monoclinic LaGaTe₂ (No. 11), V(Te), site 2e at 0.72 0.25 0.93, in the growth that favours it most; r2SCAN+rVV10 with HSE06 band edges; charge-state -4 formation energy (E_F at the VB maximum) 7.10 eV
delta-strontium metasilicate, Srᵢ, in the growth that favours it most; r2SCAN with HSE06 band edges (remark: further charges may be stable); charge-state +2 formation energy (E_F at the VB maximum) -4.60 eV; charge-state +1 formation energy (E_F at the VB maximum) 0.13 eV; charge-state 0 formation energy (E_F at the VB maximum) 5.84 eV
monoclinic RbLaW₂O₈ (rubidium lanthanum tungstate) (No. 12), V(La), in the growth that favours it most; r2SCAN with HSE06 band edges (remark: further charges may be stable); charge-state +3 formation energy (E_F at the VB maximum) 2.56 eV; charge-state +2 formation energy (E_F at the VB maximum) 3.42 eV; charge-state +1 formation energy (E_F at the VB maximum) 3.91 eV; charge-state 0 formation energy (E_F at the VB maximum) 6.12 eV; charge-state -1 formation energy (E_F at the VB maximum) 7.59 eV; charge-state -2 formation energy (E_F at the VB maximum) 8.97 eV
O3-NaRhO₂, Oᵢ, in the growth that favours it most; r2SCAN with HSE06 band edges (remark: further charges may be stable); charge-state 0 formation energy (E_F at the VB maximum) 2.69 eV; charge-state -1 formation energy (E_F at the VB maximum) 5.70 eV; charge-state -2 formation energy (E_F at the VB maximum) 8.94 eV
monoclinic K₃Nd(PO₄)₂ (No. 11), V(O), site 2e at 0.94 0.25 0.9, in the growth that favours it most; r2SCAN with HSE06 band edges (remark: further charges may be stable; The perfect crystal gains by a distortion that a defect or a carrier set off in another calculation, so it is probably unstable at 0 K, and these numbers are for the undistorted form); charge-state +2 formation energy (E_F at the VB maximum) -3.79 eV; charge-state +1 formation energy (E_F at the VB maximum) -1.94 eV; charge-state 0 formation energy (E_F at the VB maximum) 0.78 eV
monoclinic C₆H₄N₄O₃Zn (No. 14), V(C), site 4e at 0.32 0.06 0.53, in equilibrium with the phases into which the crystal would decompose; r2SCAN+rVV10 with HSE06 band edges; charge-state +1 formation energy (E_F at the VB maximum) -0.52 eV; charge-state 0 formation energy (E_F at the VB maximum) 0.80 eV; charge-state -2 formation energy (E_F at the VB maximum) 7.76 eV
tetragonal AgCuIn₂S₄ (No. 121), In(Cu), in the growth that favours it most; r2SCAN with HSE06 band edges (remark: further charges may be stable); charge-state +2 formation energy (E_F at the VB maximum) -0.62 eV; charge-state +1 formation energy (E_F at the VB maximum) 0.41 eV; charge-state 0 formation energy (E_F at the VB maximum) 1.47 eV
calcite-type InBO3 (R-3c), F on O's site, in the growth that favours it most; r2SCAN with HSE06 band edges (remark: further charges may be stable); charge-state +1 formation energy (E_F at the VB maximum) -2.47 eV; charge-state -1 formation energy (E_F at the VB maximum) 7.34 eV
triclinic Ca₂TiSnSi₂O₁₀ (No. 2), V(Sn), in the growth that favours it most; r2SCAN with HSE06 band edges; charge-state -4 formation energy (E_F at the VB maximum) 16.46 eV
tetragonal MgAl₂SiN₄ (No. 121), Li(Mg), in the growth that favours it most; r2SCAN with HSE06 band edges (remark: further charges may be stable); charge-state 0 formation energy (E_F at the VB maximum) 1.94 eV; charge-state -1 formation energy (E_F at the VB maximum) 3.33 eV
monoclinic Sr₆Sc₂Al₄O₁₅ (No. 5), Mg(Sc), in the growth that favours it most; r2SCAN with HSE06 band edges; charge-state +1 formation energy (E_F at the VB maximum) 0.65 eV; charge-state 0 formation energy (E_F at the VB maximum) 0.98 eV; charge-state -1 formation energy (E_F at the VB maximum) 2.29 eV
Rh2O3(II)-type aluminum(III) oxide, Be(Al), in the growth that favours it most; r2SCAN with HSE06 band edges (remark: further charges may be stable); charge-state +1 formation energy (E_F at the VB maximum) 3.49 eV; charge-state 0 formation energy (E_F at the VB maximum) 3.87 eV; charge-state -1 formation energy (E_F at the VB maximum) 5.97 eV